Calculated properties

Crystal; Space group; Case; Functional; Total magnetic moment per atom [Bohr magnetons per atom]
Sc4FeRh3; I4/mmm; (100) surface, 8.9 Å film; DFT-HSE06; 0.2
TiEuO3Cl; -; (100) film, around 9 angstroms thick, outermost oxygen swapped out for sulfur; DFT-PBEsol; 1.0